| Crystal | Space group | Case | Theory | Remark | Result | measured |
|---|---|---|---|---|---|---|
| C3H6N8 | P-1 | at 2 GPa | rVV10 | doubtful: the cell isn't fully relaxed | calculated band gap 3.72 eV | - |
| C$_{6}$H$_{8}$N$_{2}$ | P2$_{1}$/c, No. 14 | - | rVV10 | - | calculated smallest direct gap 2.643 eV | - |
| C$_{2}$HgN$_{2}$Se$_{2}$ | P2$_{1}$/c, No. 14 | - | r2SCAN+D4 | - | calculated band gap 2.53 eV | - |
| Sc$_{3}$Hf$_{2}$N$_{4}$ | R$\bar{3}$m, No. 166 | uniaxial strain ∥ [0001]: -1% | DFT-HSE06 | - | density of states within about 0.2 eV of the Fermi level 0.246 states/eV per atom; energy relative to the unstrained cell 1.260 meV/atom; uniaxial stress, positive in tension -3.162 GPa | - |
| Zr$_{3}$GeO$_{8}$ | I$\bar{4}$2m, No. 121 | at p = 3 GPa | GLLB-SC | doubtful | hole mass (harmonic mean over directions) 2.356 m_e | - |
| w-InN | - | - | DFT-r2SCAN | - | density 6.839 g/cm³; mean distance to the nearest neighbour 2.163 Å; lattice constant a 3.551 Å; lattice constant c 5.728 Å; mean distance from the N site to its 4 nearest neighbours 2.166 Å | density = 6810 kg/m³ (wurtzite, 300 K), a = 3.54, c = 5.74 Å (wurtzite) |
| Ti4MoGeSi2 | Imm2 | +1.2% biaxial strain in the (001) plane | r2SCAN+SOC | - | calculated band gap 0.00 eV | - |
| PO$_{2}$ | I4$_{1}$/amd, No. 141 | - | mTASK | - | density of states within about 0.2 eV of the Fermi level 0.227 states/eV per atom | - |
| Pt$_{5}$NiSnSi$_{2}$ | I$\bar{4}$m2, No. 119 | - | PET-OMat-S (machine-learned potential) | - | elastic constant C44 43.99 GPa; Poisson's ratio (Hill average) 0.352; longitudinal speed of sound in a polycrystal 4.189 km/s; transverse speed of sound in a polycrystal 2.001 km/s; elastic Debye temperature 262.2 K | - |
| Mg$_{3}$CrO$_{6}$ | R3, No. 146 | - | DFT-r2SCAN | - | elastic Debye temperature 629.3 K | - |
| ordered Hg$_{0.5}$Zn$_{0.5}$S$_{0.5}$Te$_{0.5}$ | R3m, No. 160 | - | Stillinger-Weber (force field) | - | bulk modulus 65 GPa | - |
| PbSi$_{4}$ | Imm2, No. 44 | - | DFT-r2SCAN | - | volume 23.4 Å³ per atom | - |